Computed values

second transition state for H3PO4-assisted hydrolysis of the Si–O bond in the SiO2 cluster model Si(OSiH3)2(OH)-OSiH3 in aqueous solution, 3 further explicit waters, etchant at 1 mol/L, associative path; at this point: Si-O breaks and 2 H transfers / B3LYP-D4/C-PCM / length of the Si–O bond to the leaving group 1.807 Å / magnitude of the imaginary wavenumber 374 cm^-1
Ru (bulk) (space group P63/mmc), etch reaction Ru(s) + 3 Hhfac(g) → Ru(hfac)3(g) + 1.5 H2(g) / rev-vdW-DF2//r2SCAN+rVV10 (remark: only r2SCAN+rVV10 has a lab check's verdict) / ΔE_overall per atom removed 0.72 eV